When the etch step (*Ge)2(*SiF)SiF → the surface without it + SiF2(g) (SiF2 leaving, with its neighbour's F; Ge in place of two of the site's Si neighbours) on Si(100)-(2×1):F with one F on each dimer atom (1.18 nm² surface cell) is calculated with r²SCAN+rVV10 (remark: the saddle covers only part of the step), the ZPE correction to the activation energy is -0.08 eV. We ran r²SCAN+rVV10 on the etch step (*O)3Si(OH) + HF(g) + NH3(g) → (*O)2SiF(OH) + *OH + NH3(g) (HF breaking the Si-O back bond, with NH3 as the proton's relay) on amorphous SiO2 with 4.1 OH per nm² (at a site where one Si atom starts bonded to O at 1.60, O at 1.63, O at 1.64, O at 1.64 Å, 1.45 nm² cell) (remark: one patch of a glass that a learned potential made; one site of one small amorphous model; the saddle covers only a later part of the step; the surface is metastable, as it has a lower form) and found that its zero-point vibrational energy correction to the barrier from the adsorbed state is -0.02 eV and its ZPE(TS) − ZPE(separated reactants) is 0.16 eV. We ran r²SCAN+rVV10 on the reaction SiH2Cl2(g) → SiHCl2* + H* (dissociative adsorption) at the two atoms of one dimer (bare Ge and bare Ge) on otherwise Cl-covered Ge(001)-2×1 (2.56 nm² cell) and found that its zero-point correction to E_a from the adsorbed state is -0.06 eV, its zero-point correction to E_TS, with the separated reactants as the zero of energy is -0.04 eV, its ΔZPE_ads before reaction is 0.02 eV and its change in the product's energy relative to the separated reactants on including ZPE is 0.02 eV. When the reaction SiH4(g) → SiH3* + H* (dissociative adsorption; SiH3 goes to the P atom and H to the In atom) at two top atoms that surface each other across a trough (bare In and bare P) on adsorbate-free InP(110) (1.47 nm² supercell) is calculated with r²SCAN+rVV10, the ΔE_ZPE for the forward barrier from the adsorbed state is -0.02 eV, the ΔZPE‡ relative to the separated reactants is 0.01 eV, the ZPE correction to E_ads (before reaction) is 0.03 eV and the zero-point correction to the reaction energy (from the separated reactants to the product) is 0.01 eV.